First-principles data

Crystal  Case  Functional  Remark  Result
indium zinc oxide (amorphous, 2 In per 1 Zn)  In atom (bonded to 4 O; 3.34 Å from the defect) at an O vacancy (charge 0; the missing O was bonded to 3 In; nearest metals In at 1.4 Å, In at 2.1 Å, In at 2.4 Å, In at 3.3 Å and In at 3.3 Å)  LAK on r²SCAN geometries  such values missed their lab check, which had only other elements; a learned potential made the glass  quadrupole coupling C_Q of ¹¹⁵In -238 MHz
amorphous InGaZnO4 with a low mass density of 4.75 g cm⁻³  In atom (neighbours O at 2.10, 2.17, 2.19 and 2.20 Å; H at 1.75 Å; nearest metal Ga at 2.95 Å; 1.75 Å from the defect) at interstitial H (charge -1; as H on metal; nearest metals In at 1.7 Å, Ga at 2.8 Å, Ga at 3.5 Å and Zn at 3.7 Å)  r2SCAN meta-GGA  such values missed their lab check, which had only other elements; a learned potential made the glass; usually not the lowest form at this charge  quadrupole coupling C_Q of ¹¹⁵In 467 MHz; field-gradient asymmetry η 0.71
amorphous In-Ga-Zn oxide (In:Ga:Zn = 3:1:2)  In atom (bonded to 5 O and 1 H; to 6 O without the defect; 2.04 Å from the defect) at an O vacancy holding two H (charge 0; as two H on metals; the missing O was bonded to 2 In, 1 Ga and 1 Zn; nearest metals In at 2.1 Å, In at 2.1 Å, Ga at 2.3 Å, Zn at 2.8 Å and Ga at 3.3 Å)  r2SCAN meta-GGA  such values missed their lab check, which had only other elements; a learned potential made the glass; includes a lasting rearrangement of the glass; the sign means little, as η is near 1  quadrupole coupling C_Q of ¹¹⁵In 160 MHz; field-gradient asymmetry η 0.92
amorphous phase of In-Ga-Zn-O with 2:1:1 cation stoichiometry  In atom (bonded to 6 O and 1 H; to 6 O without the defect; 2.01 Å from the defect) at interstitial H (charge -1; as H on metal; nearest metals Ga at 1.9 Å, In at 2.0 Å, Zn at 2.5 Å, In at 3.0 Å and In at 3.1 Å)  r2SCAN meta-GGA  such values missed their lab check, which had only other elements; a learned potential made the glass; usually not the lowest form at this charge  quadrupole coupling C_Q of ¹¹⁵In 126 MHz; field-gradient asymmetry η 0.46
amorphous phase of In-Ga-Zn-O with 5:1:3 cation stoichiometry  In atom (bonded to 5 O; 2.75 Å from the defect) at interstitial H (charge -1; as a hydroxyl; nearest metals Zn at 2.4 Å, Ga at 2.5 Å, In at 2.6 Å, In at 2.7 Å and In at 2.8 Å)  r2SCAN meta-GGA  such values missed their lab check, which had only other elements; a learned potential made the glass; metals trap two of the electrons, and in HSE06 such forms are almost never as stable as charge +1  quadrupole coupling C_Q of ¹¹⁵In -377 MHz; field-gradient asymmetry η 0.72
amorphous In-Ga-Zn oxide (In:Ga:Zn = 3:2:1)  In atom (bonded to 6 O; 3.60 Å from the defect) at interstitial H (charge +1; as a hydroxyl; nearest metals In at 2.4 Å, In at 2.6 Å, Ga at 2.6 Å, Ga at 2.6 Å and Zn at 2.7 Å)  HSE06 on r²SCAN geometries  such values missed their lab check, which had only other elements; a learned potential made the glass  quadrupole coupling C_Q of ¹¹⁵In 56 MHz
a-In2O3  In atom (bonded to 5 O; 3.22 Å from the defect) at interstitial H (charge -1; as a hydroxyl; nearest metals In at 2.6 Å, In at 2.7 Å, In at 3.0 Å, In at 3.1 Å and In at 3.2 Å)  HSE06 on r²SCAN geometries  such values missed their lab check, which had only other elements; a learned potential made the glass; it may ionize in a larger cell; metals trap two of the electrons, and in HSE06 such forms are almost never as stable as charge +1; includes a lasting rearrangement of the glass  quadrupole coupling C_Q of ¹¹⁵In 278 MHz
indium gallium oxide (amorphous, 1 In per 1 Ga)  In atom (bonded to 6 O; 3.24 Å from the defect) at interstitial H (charge -1; as H on metal; nearest metals Ga at 1.6 Å, Ga at 2.0 Å, Ga at 2.8 Å, In at 3.2 Å and In at 3.2 Å)  LAK on r²SCAN geometries  such values missed their lab check, which had only other elements; a learned potential made the glass; usually not the lowest form at this charge  quadrupole coupling C_Q of ¹¹⁵In -241 MHz
indium gallium oxide (amorphous, 1 In per 2 Ga)  In atom (with a share of the trapped electrons; neighbours O at 2.21, 2.28, 2.32 and 2.48 Å; nearest metal Ga at 2.95 Å; 1.77 Å from the defect) at an O vacancy (charge 0; the missing O was bonded to 2 In and 2 Ga; nearest metals Ga at 1.8 Å, In at 1.8 Å, Ga at 2.2 Å, In at 2.8 Å and Ga at 3.5 Å)  r2SCAN meta-GGA  such values missed their lab check, which had only other elements; a learned potential made the glass; includes a lasting rearrangement of the glass; the sign means little, as η is near 1  quadrupole coupling C_Q of ¹¹⁵In -96 MHz; field-gradient asymmetry η 0.92
amorphous In-Ga-Zn oxide (In:Ga:Zn = 4:2:3)  In atom (with a share of the trapped electrons; neighbours O at 2.10, 2.15, 2.17 and 2.29 Å; nearest metal Zn at 3.18 Å; 3.62 Å from the defect) at interstitial H (charge -1; as a hydroxyl; nearest metals Zn at 2.3 Å, Zn at 2.5 Å, Zn at 2.7 Å, In at 2.7 Å and In at 2.8 Å)  r2SCAN meta-GGA  such values missed their lab check, which had only other elements; a learned potential made the glass; it may ionize in a larger cell; metals trap two of the electrons, and in HSE06 such forms are almost never as stable as charge +1  quadrupole coupling C_Q of ¹¹⁵In 267 MHz; field-gradient asymmetry η 0.51
amorphous In-Ga-Zn oxide (In:Ga:Zn = 3:1:1)  In atom (bonded to 6 O at 2.11 to 2.23 Å), defect-free, quenched sample 4  HSE06 on r²SCAN geometries  such values missed their lab check, which had only other elements; a learned potential made the glass  quadrupole coupling C_Q of ¹¹⁵In 180 MHz
amorphous phase of In-Ga-Zn-O with 4:1:1 cation stoichiometry  In atom (neighbours O at 2.10, 2.11, 2.13 and 2.31 Å; H at 1.82 and 2.29 Å; nearest metal In at 3.17 Å; 1.82 Å from the defect) at an O vacancy holding two H (charge 0; as two H on metals; the missing O was bonded to 3 In and 1 Zn; nearest metals In at 2.1 Å, In at 2.1 Å, In at 2.1 Å, In at 3.3 Å and In at 3.8 Å)  LAK on r²SCAN geometries  such values missed their lab check, which had only other elements; a learned potential made the glass; includes a lasting rearrangement of the glass  quadrupole coupling C_Q of ¹¹⁵In -233 MHz; field-gradient asymmetry η 0.45
indium zinc oxide (amorphous, 1 In per 1 Zn)  In atom (bonded to 5 O; to 6 O without the defect; 2.48 Å from the defect) at an O vacancy holding two H (charge +2; as one H on metal and a hydroxyl; the missing O was bonded to 2 In and 1 Zn; nearest metals Zn at 1.9 Å, In at 2.0 Å, In at 2.3 Å, In at 3.2 Å and In at 3.4 Å)  LAK on r²SCAN geometries  such values missed their lab check, which had only other elements; a learned potential made the glass  quadrupole coupling C_Q of ¹¹⁵In 254 MHz
indium gallium oxide (amorphous, 3 In per 1 Ga)  In atom (neighbours O at 2.17, 2.17, 2.23, 2.24, 2.27 and 2.62 Å; H at 2.00 Å; nearest metal In at 3.29 Å; 2.0 Å from the defect) at an O vacancy holding one H (charge +1; as H on metal; the missing O was bonded to 3 In; nearest metals In at 2.0 Å, In at 2.1 Å, In at 2.2 Å, In at 3.7 Å and In at 3.7 Å)  r2SCAN meta-GGA  such values missed their lab check, which had only other elements; a learned potential made the glass  quadrupole coupling C_Q of ¹¹⁵In 120 MHz; field-gradient asymmetry η 0.79